Simulation summary

Task: estimate the HSE06 result for a (11-1)-oriented monoclinic AuPO4 surface (C2/c, monoclinic) (outermost layer O (out of PO2), subsurface PO (out of PO2) and O, from the bulk band edges).
Answer: CBM depth below vacuum 5.5 eV

Q: What does HSE06 give for a configurationally random alloy of GaAs0.109P0.891 (F-43m, cubic)?
A: The calculated band gap including spin-orbit coupling is 2.17 eV, the calculated direct band gap is 2.62 eV and the calculated bandgap bowing coefficient b is 0.24 eV.

Q: What does r²SCAN give for the (101) surface of AgCd2GaS4 (I-42m) (ending in half a plane of Ag over S)?
A: The mean in-plane tensile surface stress is -0.2 N/m.

Q: What does HSE06 give for sodium interstitial migration in GaAs (zinc-blende, singly positive)?
A: The E_mig for diffusion in three dimensions is 1.01 eV.